DFT results

## bare W(110), surface W atom (bonded to H and 10 W, and to C of the adsorbate; level with the adsorbate-free surface's top heavy atom) beside reacted GaEt3 (split into C4H10Ga (on W) and C2H5 (on W)), coverage 0.88 per nm²
PBEsol ΔSCF on r²SCAN+rVV10 geometries results
remark: its lab check passed, but had no case like this; other products may be lower
W 4f7/2 XPS peak position on a Fermi-referenced binding-energy scale calibrated with one measured line: 31.27 eV
W 4f7/2 binding energy shift relative to the substrate peak: -0.12 eV